{"compound": "Ti4Pd3Cu4", "space_group": "Immm", "method": "r²SCAN", "remark": "metallic, and in good metals electrons carry most of the heat", "Pugh's ratio B/G": 3.41, "longitudinal speed of sound [km/s]": 5.22, "sound velocity v_T (shear mode) [km/s]": 2.40, "average acoustic velocity [km/s]": 2.70, "T_D [K]": 332, "minimal lattice thermal conductivity (k_min) [W/m-K]": 0.95}
{"compound": "Cu3Ti(PO4)4", "space_group": "Pm", "method": "r²SCAN", "Pugh's ratio B/G": 1.61, "longitudinal speed of sound [km/s]": 4.86, "sound velocity v_T (shear mode) [km/s]": 2.84, "average acoustic velocity [km/s]": 3.15, "T_D [K]": 406, "minimal lattice thermal conductivity (k_min) [W/m-K]": 1.1}